At the PET-OMat-S (machine-learned potential) level, Sc2S2Te in Immm shows a modulus of rigidity (Hill average) of 27.70 GPa, a Hill-averaged Young's modulus of 68.77 GPa, a ν (Hill average) of 0.241, a speed of sound (longitudinal, polycrystalline) of 4.687 km/s, a shear sound speed (polycrystalline) of 2.736 km/s and a Debye temperature (elastic) of 307.8 K.
According to GFN1-xTB (tight binding), Ga6P4SbAs in C222 has a modulus of rigidity (Hill average) of 31.91 GPa, a Hill-averaged Young's modulus of 82.26 GPa, a ν (Hill average) of 0.289, an empirical Vickers hardness estimate of 4.819 GPa, a speed of sound (longitudinal, polycrystalline) of 4.993 km/s and a shear sound speed (polycrystalline) of 2.721 km/s.
According to PET-OMat-S (machine-learned potential), SrCu3InS4 in Ama2 has a modulus of rigidity (Hill average) of 22.30 GPa, a Hill-averaged Young's modulus of 59.30 GPa, a ν (Hill average) of 0.330, a speed of sound (longitudinal, polycrystalline) of 4.328 km/s, a shear sound speed (polycrystalline) of 2.182 km/s and a Debye temperature (elastic) of 266.0 K.
According to PET-OMat-S (machine-learned potential), CoNi12Li3 in P4/mmm has a modulus of rigidity (Hill average) of 68.18 GPa, a Hill-averaged Young's modulus of 177.3 GPa, a single-crystal elastic constant C11 of 195.0 GPa, a single-crystal elastic constant C12 of 124.9 GPa, a single-crystal elastic constant C13 of 126.0 GPa and a single-crystal elastic constant C33 of 186.8 GPa.
At the MACE-MPA-0 (machine-learned potential) level, Ta3Hf4 in I4/mmm shows a modulus of rigidity (Hill average) of 29.79 GPa, a Hill-averaged Young's modulus of 82.84 GPa, a single-crystal elastic constant C11 of 151.5 GPa, a single-crystal elastic constant C12 of 136.0 GPa, a single-crystal elastic constant C13 of 106.9 GPa and a single-crystal elastic constant C33 of 143.2 GPa.
At the PET-OMat-S (machine-learned potential) level, ZnPb4S4Se in P1 shows a modulus of rigidity (Hill average) of 18.78 GPa, a Hill-averaged Young's modulus of 46.76 GPa, a ν (Hill average) of 0.245, a speed of sound (longitudinal, polycrystalline) of 2.855 km/s, a shear sound speed (polycrystalline) of 1.659 km/s and a Debye temperature (elastic) of 183.1 K.
At the MACE-MPA-0 (machine-learned potential) level, Sc4CuSeS2 in P2/m shows a modulus of rigidity (Hill average) of 47.33 GPa, a Hill-averaged Young's modulus of 120.2 GPa, a ν (Hill average) of 0.270, a speed of sound (longitudinal, polycrystalline) of 5.900 km/s, a shear sound speed (polycrystalline) of 3.313 km/s and a Debye temperature (elastic) of 414.2 K.
According to SevenNet-0 (machine-learned potential), CoNiW2P4 in P-3m1 has a modulus of rigidity (Hill average) of 38.31 GPa, a Hill-averaged Young's modulus of 107.3 GPa, a single-crystal elastic constant C11 of 190.9 GPa, a single-crystal elastic constant C12 of 162.1 GPa, a single-crystal elastic constant C13 of 164.8 GPa and a single-crystal elastic constant C33 of 288.0 GPa.
At the PET-OMat-S (machine-learned potential) level, CdGePSb in I212121 shows a modulus of rigidity (Hill average) of 24.06 GPa, a Hill-averaged Young's modulus of 61.91 GPa, a ν (Hill average) of 0.287, a speed of sound (longitudinal, polycrystalline) of 3.986 km/s, a shear sound speed (polycrystalline) of 2.179 km/s and a Debye temperature (elastic) of 239.2 K.
According to PET-OMat-S (machine-learned potential), C4H14F2CoN2O6 in P21/c has a modulus of rigidity (Hill average) of 5.50 GPa, a Hill-averaged Young's modulus of 14.53 GPa, a ν (Hill average) of 0.321, a speed of sound (longitudinal, polycrystalline) of 3.435 km/s, a shear sound speed (polycrystalline) of 1.763 km/s and a Debye temperature (elastic) of 280.9 K.
According to MACE-MPA-0 (machine-learned potential), Li4MgP2 in R-3m has a modulus of rigidity (Hill average) of 15.42 GPa, a Hill-averaged Young's modulus of 40.50 GPa, a single-crystal elastic constant C11 of 75.95 GPa, a single-crystal elastic constant C12 of 18.44 GPa, a single-crystal elastic constant C13 of 10.48 GPa and a single-crystal elastic constant C33 of 95.56 GPa.
At the PET-OMat-S+D3(BJ) (machine-learned potential) level, Cd5STe4 in Imm2 shows a modulus of rigidity (Hill average) of 13.25 GPa, a Hill-averaged Young's modulus of 35.99 GPa, a ν (Hill average) of 0.358, a speed of sound (longitudinal, polycrystalline) of 3.258 km/s, a shear sound speed (polycrystalline) of 1.533 km/s and a Debye temperature (elastic) of 160.9 K.
At the MACE-MPA-0 (machine-learned potential) level, Ti4InAs3 in P63/mmc shows a modulus of rigidity (Hill average) of 52.39 GPa, a Hill-averaged Young's modulus of 133.4 GPa, a single-crystal elastic constant C11 of 158.6 GPa, a single-crystal elastic constant C12 of 71.02 GPa, a single-crystal elastic constant C13 of 76.82 GPa and a single-crystal elastic constant C33 of 121.2 GPa.
At the rigid-ion Morse (force field) level, Sc2MnTiO6 in R3 shows a modulus of rigidity (Hill average) of 87.99 GPa, a Hill-averaged Young's modulus of 226.2 GPa, a single-crystal elastic constant C11 of 306.9 GPa, a single-crystal elastic constant C12 of 126.5 GPa, a single-crystal elastic constant C13 of 109.3 GPa and a single-crystal elastic constant C33 of 277.9 GPa.
According to MACE-MPA-0 (machine-learned potential), CrNi2In in Pm-3m has a modulus of rigidity (Hill average) of 44.97 GPa, a Hill-averaged Young's modulus of 121.1 GPa, a single-crystal elastic constant C11 of 161.2 GPa, a single-crystal elastic constant C12 of 116.2 GPa, a single-crystal elastic constant C44 of 71.27 GPa and a ν (Hill average) of 0.346.
According to MACE-MPA-0 (machine-learned potential), GdHgAsO in P4/nmm has a modulus of rigidity (Hill average) of 24.38 GPa, a Hill-averaged Young's modulus of 67.23 GPa, a single-crystal elastic constant C11 of 153.3 GPa, a single-crystal elastic constant C12 of 78.19 GPa, a single-crystal elastic constant C13 of 61.74 GPa and a single-crystal elastic constant C33 of 129.1 GPa.
At the GGA-PBEsol level, Fe2Co2Sn in R-3m shows a modulus of rigidity (Hill average) of 69.78 GPa, a Hill-averaged Young's modulus of 185.7 GPa, a single-crystal elastic constant C11 of 319.1 GPa, a single-crystal elastic constant C12 of 131.4 GPa, a single-crystal elastic constant C13 of 111.1 GPa and a single-crystal elastic constant C33 of 298.9 GPa.
According to GFN1-xTB (tight binding), PtTi7 in Fm-3m has a modulus of rigidity (Hill average) of 59.15 GPa, a Hill-averaged Young's modulus of 157.2 GPa, a single-crystal elastic constant C11 of 215.9 GPa, a single-crystal elastic constant C12 of 121.8 GPa, a single-crystal elastic constant C44 of 68.92 GPa and a ν (Hill average) of 0.329.
At the PET-OMat-S (machine-learned potential) level, Hf2ZrN2 in R3m shows a modulus of rigidity (Hill average) of 106.2 GPa, a Hill-averaged Young's modulus of 268.0 GPa, a single-crystal elastic constant C11 of 354.3 GPa, a single-crystal elastic constant C12 of 96.79 GPa, a single-crystal elastic constant C13 of 113.4 GPa and a single-crystal elastic constant C33 of 336.3 GPa.
At the PET-OMat-S (machine-learned potential) level, Hf2TaCo9 in R-3m shows a modulus of rigidity (Hill average) of 81.23 GPa, a Hill-averaged Young's modulus of 211.7 GPa, a single-crystal elastic constant C11 of 297.0 GPa, a single-crystal elastic constant C12 of 127.9 GPa, a single-crystal elastic constant C13 of 116.8 GPa and a single-crystal elastic constant C33 of 297.3 GPa.
At the PET-OMat-S+D3(BJ) (machine-learned potential) level, InGa7Te3Se5 in P3m1 shows a modulus of rigidity (Hill average) of 16.62 GPa, a Hill-averaged Young's modulus of 41.73 GPa, a single-crystal elastic constant C11 of 74.58 GPa, a single-crystal elastic constant C12 of 21.26 GPa, a single-crystal elastic constant C13 of 11.01 GPa and a single-crystal elastic constant C33 of 37.48 GPa.
According to PET-OMat-S (machine-learned potential), HfPdCu in I4mm has a modulus of rigidity (Hill average) of 57.15 GPa, a Hill-averaged Young's modulus of 151.9 GPa, a single-crystal elastic constant C11 of 185.9 GPa, a single-crystal elastic constant C12 of 138.0 GPa, a single-crystal elastic constant C13 of 103.2 GPa and a single-crystal elastic constant C33 of 276.5 GPa.
According to PET-OMAD-S+D3(BJ) (machine-learned potential), Bi2S2Se in R-3m has a modulus of rigidity (Hill average) of 23.27 GPa, a Hill-averaged Young's modulus of 59.72 GPa, a single-crystal elastic constant C11 of 85.87 GPa, a single-crystal elastic constant C12 of 29.13 GPa, a single-crystal elastic constant C13 of 33.66 GPa and a single-crystal elastic constant C33 of 56.04 GPa.
According to GGA-PBEsol, Sr3CaO4 in Pm-3m has a modulus of rigidity (Hill average) of 63.42 GPa, a Hill-averaged Young's modulus of 156.5 GPa, a single-crystal elastic constant C11 of 193.9 GPa, a single-crystal elastic constant C12 of 49.92 GPa and a single-crystal elastic constant C44 of 58.28 GPa.
At the EAM (force field) level, CoPtNi2Ag4 in I4mm shows a modulus of rigidity (Hill average) of 49.84 GPa, a Hill-averaged Young's modulus of 134.7 GPa, a single-crystal elastic constant C11 of 187.6 GPa, a single-crystal elastic constant C12 of 134.5 GPa, a single-crystal elastic constant C13 of 130.6 GPa and a single-crystal elastic constant C33 of 190.3 GPa.
At the MACE-MPA-0 (machine-learned potential) level, HfWNbC3 in P3m1 shows a modulus of rigidity (Hill average) of 171.6 GPa, a Hill-averaged Young's modulus of 439.4 GPa, a single-crystal elastic constant C11 of 547.5 GPa, a single-crystal elastic constant C12 of 200.7 GPa, a single-crystal elastic constant C13 of 246.1 GPa and a single-crystal elastic constant C33 of 521.5 GPa.
At the PET-OMAD-S (machine-learned potential) level, Cd2Pb4Se3S3 in P1 shows a modulus of rigidity (Hill average) of 20.90 GPa, a Hill-averaged Young's modulus of 54.86 GPa, a ν (Hill average) of 0.312, a speed of sound (longitudinal, polycrystalline) of 3.170 km/s, a shear sound speed (polycrystalline) of 1.656 km/s and a Debye temperature (elastic) of 188.2 K.
According to PET-OMat-S (machine-learned potential), Pt3Ni5Ge3Si5 in Cm has a modulus of rigidity (Hill average) of 59.32 GPa, a Hill-averaged Young's modulus of 157.6 GPa, a ν (Hill average) of 0.328, a speed of sound (longitudinal, polycrystalline) of 5.026 km/s, a shear sound speed (polycrystalline) of 2.540 km/s and a Debye temperature (elastic) of 352.1 K.
According to MACE-MPA-0 (machine-learned potential), CuFeNi4 in Pmmm has a modulus of rigidity (Hill average) of 79.57 GPa, a Hill-averaged Young's modulus of 207.9 GPa, a ν (Hill average) of 0.306, a speed of sound (longitudinal, polycrystalline) of 5.722 km/s, a shear sound speed (polycrystalline) of 3.024 km/s and a Debye temperature (elastic) of 449.0 K.
According to GGA-PBEsol, FeRh4ZnIn2 in P4/mmm has a modulus of rigidity (Hill average) of 74.01 GPa, a Hill-averaged Young's modulus of 196.9 GPa, a single-crystal elastic constant C11 of 307.2 GPa, a single-crystal elastic constant C12 of 113.8 GPa, a single-crystal elastic constant C13 of 159.1 GPa and a single-crystal elastic constant C33 of 260.3 GPa.
At the MACE-MPA-0 (machine-learned potential) level, LuInOSe2 in P4/nmm shows a modulus of rigidity (Hill average) of 26.21 GPa, a Hill-averaged Young's modulus of 69.69 GPa, a ν (Hill average) of 0.330, a speed of sound (longitudinal, polycrystalline) of 3.777 km/s, a shear sound speed (polycrystalline) of 1.904 km/s and a Debye temperature (elastic) of 229.3 K.
According to GGA-PBEsol, Ba3CaS4 in P4/mmm (on the lattice of Ba3CaSe4) has a modulus of rigidity (Hill average) of 21.91 GPa, a Hill-averaged Young's modulus of 52.36 GPa, a single-crystal elastic constant C11 of 57.94 GPa, a single-crystal elastic constant C12 of 16.72 GPa and a single-crystal elastic constant C13 of 12.55 GPa.